amorphous SiO2 surface with an OH density of 4.1 nm⁻², reaction [C6H4N3]* + Ru(tmm)(CO)3 → [C6H4N3]Ru(tmm)(CO)2* + CO (Ru(tmm)(CO)3 = tricarbonyl(trimethylenemethane)ruthenium) at a full inhibitor layer of benzotriazole (bound by benzotriazole + OH* → C6H4N3* + H2O; 2.1 per nm²), 1.45 nm² cell, gas at 10 Pa by transition-state theory on r²SCAN+rVV10 (remark: not checked against measurements; from a constrained structure, not a true saddle; one patch of a glass that a learned potential made; the slab has a lower form; the true top may be higher; with estimated vibrations) => Arrhenius activation energy of the reaction from the adsorbed state (250 °C) 1.06 eV, log10 of the prefactor of the reaction from the adsorbed state in s⁻¹ (250 °C) 11.9, log10 of the rate constant of the reaction from the adsorbed state in s⁻¹ (250 °C) 1.7, log10 of the reaction probability per collision (250 °C) -9.4
gaseous TiMe3, name: trimethyltitanium by binary-encounter-Bethe (BEB) theory on Hartree-Fock orbitals with an ωB97M-V threshold (remark: not checked against measurements; Hartree-Fock's electronic state may differ from DFT's) => electron-impact ionization rate coefficient (Maxwellian electrons, kT = 2 eV) 5.2e-16 m³/s, electron-impact ionization rate coefficient (Maxwellian electrons, kT = 3 eV) 3.5e-15 m³/s, electron-impact ionization rate coefficient (Maxwellian electrons, kT = 5 eV) 2e-14 m³/s, electron-impact ionization rate coefficient (Maxwellian electrons, kT = 10 eV) 9.9e-14 m³/s
dissociation of adsorbed Rh(CH2CHCCH2) into Rh* and CH2CHCCH2* on Rh(111) by rev-vdW-DF2 (remark: the saddle has no imaginary mode on a rigid slab) => Rh-C distance in the transition state (breaking bond) 2.75 Å, net Bader charge on the adsorbate in the transition state -0.28 e, zero-point correction to the forward barrier -0.01 eV
Ti(HN(CH3)2)(N(CH3)2)CpN adsorbed on N/Ti-terminated TiN(100) by rev-vdW-DF2 (remark: some starts fell apart, so it may be short-lived) => shortest bond from adsorbate Ti to surface Ti 3.34 Å, shortest bond from adsorbate N to surface Ti 1.90 Å, longest Ti-N bond length within the adsorbate 2.18 Å, longest C-N bond length within the adsorbate 1.48 Å, longest Ti-C bond length within the adsorbate 2.55 Å, longest C-C bond length within the adsorbate 1.43 Å